amorphous indium gallium zinc oxide with an atomic ratio of In:Ga:Zn = 2:1:3, In atom (with a share of the trapped electrons; neighbours O at 2.17, 2.25, 2.26 and 2.42 Å; nearest metal Zn at 2.65 Å; 3.68 Å from the defect) at an O vacancy holding one H (charge -1; as H on metal; the missing O was bonded to 3 In and 1 Zn; nearest metals In at 2.0 Å, In at 2.1 Å, Zn at 2.4 Å, Zn at 3.2 Å and Zn at 3.2 Å) | LAK on r2SCAN geometries (remark: such values missed their lab check, which had only other elements; a learned potential made the glass; it may ionize in a larger cell; metals trap two of the electrons, and in HSE06 such forms are almost never as stable as charge +1; includes a lasting rearrangement of the glass) | C_Q(¹¹⁵In) -286 MHz | electric-field-gradient (EFG) asymmetry η 0.61
a-Ga2O3, O atom (bonded to 3 Ga at 1.86 to 1.95 Å), defect-free, melt-quenched sample 5 | HSE06 on r2SCAN geometries (remark: such values missed their lab check; a learned potential made the glass) | ¹⁷O QCC (C_Q) 5.57 MHz
non-crystalline InGaZnO4 formed by cooling at 270 kelvin per picosecond, O atom (neighbours In at 2.03 Å (which has 5 O), In at 2.15 Å (5 O), In at 2.28 Å (6 O)), non-defective cell, melt-quench realization 8, spectrum broadened by 1 eV, photon energies calibrated using the experimental ZnO peak | LAK with a full core hole on r2SCAN geometries (remark: not checked against measurements; a learned potential made the glass) | peak absorption cross section at the oxygen K edge (1st peak out of 4) 1.01 Mb | maximum cross-section σ_max of O K-edge absorption peak 2 of 4 0.73 Mb | O K-edge XANES intensity at the top of peak 3 of 4 (as a cross section) 0.42 Mb | O K-edge NEXAFS peak height (absolute cross section, 4th of 4 peaks) 0.50 Mb
electron-induced ion-pair dissociation of gaseous SbH2(NiPr2) into the SbH2⁻ anion and a rearranged NiPr2⁺ cation | CCSD(T)//ωB97X-D3(BJ) (remark: not checked against measurements) | thermochemical threshold at 0 K 5.34 eV